DFT results

With transition-state theory on rev-vdW-DF2//r2SCAN+rVV10 (no better than guessing on published processes), we obtain for the initial uptake of tricarbonyl(2,3-dimethylbutadiene)ruthenium with no inhibitor on bare Ru(0001) versus β-Si3N4(0001) with 6.0 Si-H and 6.0 NH per nm² (at 10 Pa precursor) (remark: this method missed its lab check on sticking probabilities; first steps on ideal surfaces, not a film's selectivity; the limits are for a further step that takes 1 s or no time; this approach missed its lab check on selectivity; uptake on Ru(0001) may be too high) a lower-bound estimate of lg[R(Ru(0001))/R(H-terminated Si3N4)], T = 150 °C of 22.8, a lower-bound estimate of lg[R(Ru(0001))/R(H-terminated Si3N4)], T = 250 °C of 19.4, a lower-bound estimate of lg[R(Ru(0001))/R(H-terminated Si3N4)], T = 350 °C of 17.0, an upper-bound log10 uptake-rate ratio, Ru(0001) to H-terminated Si3N4, at 150 °C of 25.9, an upper-bound log10 uptake-rate ratio, Ru(0001) to H-terminated Si3N4, at 250 °C of 21.7 and an upper-bound log10 uptake-rate ratio, Ru(0001) to H-terminated Si3N4, at 350 °C of 18.8.